DFT results

When Cs3AuSeS (space group R3c) is calculated with r2SCAN+D3(BJ) (remark: without LO-TO splitting), the highest Γ-point phonon frequency is 334 1/cm.

We ran vdW-DF2 on IrAlF6 (space group R-3, No. 148) (remark: without LO-TO splitting) and found that its highest Γ-point phonon frequency is 589 1/cm.

We ran HSE03 on Ta3In (space group P63/mmc) and found that its computed bandgap energy is 0.00 eV.

We ran mTASK on InGaAlP3 (space group C2221, No. 20) (lattice fixed to that of InGaAlAs3) and found that its computed bandgap energy is 2.34 eV.

When In2Ga2S2TeSe (space group Pm) is calculated with PBEsol0, the computed minimum direct band gap is 2.639 eV.

When ZrNb2ReS8 (space group P3m1, No. 156) (+1.6% biaxial strain parallel to (0001)) is calculated with rVV10, the lattice parameter a is 3.466 Å, the unit-cell edge length c is 24.11 Å, the mass density is 4.766 g/cm³, the nearest-neighbor distance averaged over all atoms is 2.521 Å, the shortest Re–neighbor distance in the first coordination shell is 2.461 Å and the first-shell Re bond distance (max.) is 2.462 Å.

When Li4AgAu3O4 (space group C2/m, No. 12) is calculated with SevenNet-l3i5 (machine-learned potential), the volume per atom is 13.1 A^3/atom.

We ran AM05 on TaAlC2 (space group P4/mmm, No. 123) and found that its computed bandgap energy is 0.00 eV.

We ran DFT-PBEsol on L12 CrNi3 (space group Pm-3m) and found that its net spin moment is 0.54 μB per atom.

We ran PBEsol+DMFT on Y2NiZnSi2 (space group Pmm2, No. 25) (pressure: 2.5 GPa) and found that its long-time d-shell moment in the paramagnet (maximum over sites) is 0.058 μ_B, its maximum short-time (τ = 0) d-shell moment is 0.990 μ_B and its QP mass enhancement is 1.066.

When LaPdSiN (space group P4/nmm, No. 129) is calculated with PET-OMat-S (machine-learned potential), the volume per atom is 16.9 A^3/atom.

When Cu3Sc3SiSe8 (space group P-4) is calculated with DFT-HSE06 (remark: without LO-TO splitting), the highest Γ-point phonon frequency is 423 1/cm.

We ran DFT-PBEsol on MgIn2Se4 (magnesium indium selenide) (space group I-42m, No. 121) and found that its volume per atom is 27.7 A^3/atom.

We ran DFT-HSE06 on Mn2FeGe (space group F-43m) and found that its DOS near EF (about ±0.2 eV) is 0.455 states/eV per atom, its spin polarization near EF is -62.45 % and its largest single-site spin moment (m_max) is 4.189 μ_B.

We ran PET-MAD-S 1.6 (machine-learned potential) on ordered Ba0.5Sr0.5Se0.5Te0.5 (space group R3m, No. 160) and found that its E_f is -2.25 eV per atom.

When TaOs2In (space group Fm-3m, No. 225) is calculated with MACE-MPA-0 (machine-learned potential), the volume per atom is 16.2 A^3/atom.

When Mn2FeIn (space group P4/mmm, No. 123) is calculated with DFT-PBEsol, the bulk modulus B is 112 GPa.

We ran DFT-PBEsol on Ba2MgAs2 (space group Cmc21, No. 36) (remark: doubtful) and found that its total (electronic + ionic) dielectric constant is 17.4.

When Na2ZnSnS4 (space group I-42m) is calculated with DFT (LDA), the computed bandgap energy is 1.18 eV. In experiments on Na2ZnSnS4 (tetragonal, I-4), the band gap is 3.1 eV.

We ran MACE-MPA-0 (machine-learned potential) on MgAlGaSnAs4 (space group I-4) (at 1 GPa) (remark: without LO-TO splitting) and found that its highest Γ-point phonon frequency is 326 1/cm.

We ran SevenNet-0 (machine-learned potential) on Sc4Au6CuPd (space group I4mm) and found that its elastic tensor component C44 is 25.63 GPa, its Hill-averaged Poisson ratio is 0.401, its longitudinal wave velocity of the polycrystalline aggregate is 3.574 km/s, its polycrystalline transverse sound velocity is 1.455 km/s and its ΘD (elastic) is 186.4 K.

When ordered In0.5Ga0.5Te (space group I4/mcm, No. 140) (under uniaxial strain of -1% in the [100] direction) is calculated with DFT-PBEsol, the frequency of the lowest Γ-point optical mode (negative values denote imaginary frequencies) is -43.18 1/cm.

We ran r2SCAN+D3(BJ) on CuAlCOCl4 (space group P-1) (+1% uniaxial strain along [100]) (remark: doubtful: the cell may not be fully relaxed) and found that its computed minimum direct band gap is 4.060 eV.

When Al4N2AsSb (space group Pmm2, No. 25) is calculated with DFT-r2SCAN, the volume per atom is 16.5 A^3/atom.